Simulation summary

crystal & case & functional & remark & stable charge state at the VBM of amorphous InGaZnO4 [e] & stable charge q with the Fermi energy at the amorphous InGaZnO4 conduction-band edge [e] \\
\hline
N in place of O with additional H near the interface of amorphous SiO2 atop amorphous InGaZnO4 in model 2 & 3.5 Å into the amorphous InGaZnO4 from interface 2 & TASK & one site in one model; shallow levels aren't counted; the passivant doesn't stay bonded at the defect; includes a wider rearrangement of the stack; a charge that is stable in HSE06 wasn't tried in r2SCAN; its depth differs with its charge & 4 & 0.00 \\